At the r²SCAN+rVV10 level, a (10-11)-oriented surface of RuPt2Al4 (R-3m, rhombohedral) (10.8 Å thin film) shows a density of states within about 0.2 eV of the Fermi level of 0.376 states/eV per atom. At the optB88-vdW level, Se substituting for Te (site 1 of 2) in mitrofanovite Pt3Te4 (R-3m) (1 in 16) shows a density of states within about 0.4 eV of the Fermi level of 0.342 states/eV per atom. At the HISS level, HfPd4Zn5 (P4/mmm, tetragonal) shows a density of states within about 0.2 eV of the Fermi level of 0.281 states/eV per atom. At the DFT-LDA level, NbO (Pm-3m, cubic) shows a density of states within about 0.4 eV of the Fermi level of 0.417 states/eV per atom. At the DFT (PBEsol) level, a (110)-oriented surface of Pt3Sn4 (C2/m, monoclinic) (8.0 Å thin film) shows a density of states within about 0.2 eV of the Fermi level of 0.490 states/eV per atom. At the PET-OMat-S (machine-learned potential) level, Mg4TeSeS10 (P-1, triclinic) shows a formation energy of -0.51 eV per atom. According to HSE06 hybrid DFT, a (110)-oriented surface of Hf4IrAu (P4/mmm, tetragonal) (4.6 Å thin film) has a density of states within about 0.2 eV of the Fermi level of 0.710 states/eV per atom. At the HISS+SOC level, a (100)-oriented surface of BaS3 (Aea2, orthorhombic) (10.3 Å thin film) shows an ionization potential of 5.23 eV. At the HSE06 hybrid DFT level, a slab cut parallel to the (111) plane of WMo (approx. thickness 7 Å, Nb instead of the outermost W) shows a density of states within about 0.2 eV of the Fermi level of 0.387 states/eV per atom. At the r2SCAN meta-GGA level, S substituting for Te in rock-salt SnTe (Fm-3m) (3.7% S) shows a lattice constant a of 6.409 Å, a mean distance from the doped site to its 6 nearest neighbours of 3.132 Å and a change in volume per atom of 1.543 %. According to vdW-DF2, Ga substituting for Si in Ag3SiTe4 (I-42m) (1 in 5) has a density of states within about 0.4 eV of the Fermi level of 0.514 states/eV per atom. At the HSE06 hybrid DFT level, Sb on the Te site (site 1 of 3) in WMoSTe3 (Cm, monoclinic) (1 out of 12) (remark: doubtful: it includes the strain energy of another functional's geometry) shows a substitution energy of 1.29 eV.